Calculated properties

r2SCAN meta-GGA gives Sr2B2SiO7 in P-421m (remark: doubtful) a hole effective mass m_h* harmonically averaged over directions of 5.086 m₀. r2SCAN+D3(BJ) gives C20H8S2 in P21/c (at a pressure of 2 GPa) (remark: doubtful) a hole effective mass m_h* harmonically averaged over directions of 3.832 m₀.